DFT results

| Crystal | Space group | Case | Theory | Remark | ω_max(Γ) [cm^-1] |
|---|---|---|---|---|---|
| Au2In | P63/mmc | - | PBE | without LO-TO splitting | 153 |
| RuTiLa2O6 | No. 123 | - | PET-OMat-S (machine-learned potential) | without LO-TO splitting | 754 |
| PbSe | - | nanosheet | PBEsol | without LO-TO splitting | 202 |
| SnSi2O6 | No. 5 | +3% uniaxial strain parallel to [100] | PBEsol+D3 | without LO-TO splitting | 1003 |
| AlBaSiH | No. 156 | - | PET-OMat-S (machine-learned potential) | without LO-TO splitting | 1258 |
| Co2Mn | No. 164 | external pressure of 5 GPa | PET-OMAD-S (machine-learned potential) | without LO-TO splitting | 332 |
| orthorhombic ZnSiN2 | - | +1.5% uniaxial strain parallel to [100] | PBEsol | without LO-TO splitting | 918 |
| SnHfSr2O6 | No. 87 | - | LDA | without LO-TO splitting | 810 |